Calculated properties

Formula & System & Theory & Remark & Result \\
\hline
MoO$_2$Br$_2$(ads) → MoO$_2$Br(ads) + Br(ads) on Mo(110) at a NH precoverage of 10.7 nm⁻² & simulation cell of 1.12 nm² in the surface plane & harmonic transition-state theory on r2SCAN+rVV10//rev-vdW-DF2 & the same calculation in rev-vdW-DF2 missed its lab check on clean surfaces' barriers; the layer rearranges into a higher form than its reference, and a lower one may exist; the barrier may be far too high, as the path may not begin at the reactant's lowest pose; the saddle has no imaginary mode on a rigid slab; may be too fast, as any rise to the separated fragments isn't counted & log10 of the forward rate constant in s⁻¹ (200 °C) 2.8; log10 of the forward rate constant in s⁻¹ (300 °C) 4.4; log10 of the forward rate constant in s⁻¹ (400 °C) 5.5 \\
dissociation of adsorbed SiH$_2$Cl$_2$ into adsorbed SiH$_2$Cl and Cl on Rh(211) & - & harmonic transition-state theory on rev-vdW-DF2 & this method missed its lab check on barriers; it probably has a faster way to split; the saddle is mainly another motion than the bond's breaking; further bonds break past the saddle & log10 of the forward rate constant in s⁻¹ (200 °C) 12.2; log10 of the forward rate constant in s⁻¹ (300 °C) 12.3; log10 of the forward rate constant in s⁻¹ (400 °C) 12.3; log10 of the reaction probability per collision from the gas (300 °C) 0.0 \\
*CCHCH$_2$CO + *O → *CCHCHCO + *OH on Ru(0001) & - & harmonic transition-state theory on r2SCAN+rVV10//rev-vdW-DF2 & the same calculation in rev-vdW-DF2 missed its lab check on barriers & log10 of the forward rate constant in s⁻¹ (200 °C, per site at unit coverages) -0.3; log10 of the forward rate constant in s⁻¹ (300 °C, per site at unit coverages) 2.1; log10 of the forward rate constant in s⁻¹ (400 °C, per site at unit coverages) 3.8; log10 of the backward rate constant in s⁻¹ (300 °C, per site at unit coverages) 3.9 \\
reaction Si3H8* + Cl* → SiH3SiH2SiH2* + HCl* on Si-terminated C54-TiSi2(111) precovered with 10.3 Cl per nm² & simulation cell of 1.36 nm² in the surface plane & harmonic transition-state theory on rev-vdW-DF2 & this method missed its lab check on clean surfaces' barriers; the surface itself rearranges; the layer rearranges into a lower form than its reference; an adsorbed state may be short-lived; it may split as it lands; the layer has a lower arrangement that the search missed; the barrier may be too high, as the path starts above the reactants' lowest state; may include a further rebuilding of the surface & log10 of the forward rate constant in s⁻¹ (200 °C, per site at unit coverages) -20.3; log10 of the forward rate constant in s⁻¹ (300 °C, per site at unit coverages) -14.9; log10 of the forward rate constant in s⁻¹ (400 °C, per site at unit coverages) -11.1 \\
CCCC* dissociation to 2 C2* on the Al/Co termination of CoAl(110) & - & harmonic transition-state theory on optB88-vdW//rev-vdW-DF2 & the same calculation in rev-vdW-DF2 missed its lab check on barriers & log10 of the forward rate constant in s⁻¹ (200 °C) -2.2; log10 of the forward rate constant in s⁻¹ (300 °C) 0.4; log10 of the forward rate constant in s⁻¹ (400 °C) 2.3 \\
the reaction Ir(CO)* → Ir* + CO* on Ir(211) & - & harmonic transition-state theory on r2SCAN+rVV10//rev-vdW-DF2 & the same calculation in rev-vdW-DF2 missed its lab check on barriers & log10 of the forward rate constant in s⁻¹ (200 °C) 7.9; log10 of the forward rate constant in s⁻¹ (300 °C) 8.7; log10 of the forward rate constant in s⁻¹ (400 °C) 9.3; log10 of the backward rate constant in s⁻¹ (300 °C, per site at unit coverages) 8.1 \\
the reaction Ru(tmm)(CO)2* → Ru(tmm)(CO)* + CO* on Ru/Si-terminated CsCl-type RuSi(110) & tmm: trimethylenemethane & harmonic transition-state theory on optB88-vdW//rev-vdW-DF2 & the same calculation in rev-vdW-DF2 missed its lab check on barriers & log10 of the forward rate constant in s⁻¹ (200 °C) 9.3; log10 of the forward rate constant in s⁻¹ (300 °C) 10.0; log10 of the forward rate constant in s⁻¹ (400 °C) 10.4; log10 of the backward rate constant in s⁻¹ (300 °C, per site at unit coverages) 7.1 \\
the reaction CCCCC* → CCCC* + C* on Si-terminated tetragonal MoSi2(112) & - & harmonic transition-state theory on optB88-vdW//rev-vdW-DF2 & the same calculation in rev-vdW-DF2 missed its lab check on barriers; the surface itself rearranges & log10 of the forward rate constant in s⁻¹ (200 °C) -5.6; log10 of the forward rate constant in s⁻¹ (300 °C) -2.2; log10 of the forward rate constant in s⁻¹ (400 °C) 0.2; log10 of the backward rate constant in s⁻¹ (300 °C, per site at unit coverages) 5.1 \\